First-principles data

ωB97M-V//PBE0-D3(BJ) predicts that the gas-phase reaction Ta(NEtMe)5 + H2O → Ta(NEtMe)4(OH) + HNEtMe (remark: not checked against measurements; the reactants first form a complex; the barrier from the reactants' complex may be much higher) has an activation enthalpy at 298 K (one step, from separated reactants) of -8.0 kJ/mol, a Gibbs energy of activation at 298 K and 1 bar (one step, from separated reactants) of 42 kJ/mol, a Gibbs energy of activation at 500 K and 1 bar (one step, from separated reactants) of 75 kJ/mol and a Gibbs energy of activation at 700 K and 1 bar (one step, from separated reactants) of 108 kJ/mol. CCSD(T)//PBE0-D3(BJ) predicts that the gas-phase reaction SiH2Me2 + HF → SiHMe2F + H2 (remark: not checked against measurements; the barrier from the reactants' complex may be much higher) has an activation enthalpy at 298 K (one step, from separated reactants) of 126.1 kJ/mol. ωB97M-V//ωB97X-D3(BJ) gives the gas-phase ligand-exchange reaction SiCl(CH3)3 + Zn(C2H5)2 → Si(CH2CH3)(CH3)3 + Zn(C2H5)Cl (remark: not checked against measurements) an activation enthalpy at 298 K (from separated reactants, singlet path) of 125.0 kJ/mol. PBE0-D3(BJ) gives the gas-phase reaction Hf(OtBu)4 + NH3 → Hf(NH2)(OtBu)3 + tBuOH (remark: not checked against measurements; the saddle lies below the separated products; the barrier from the reactants' complex may be much higher) an activation enthalpy at 298 K (one step, from separated reactants) of 26.4 kJ/mol and an activation entropy at 298 K and 1 bar (one step, from separated reactants) of -209 J/(mol K).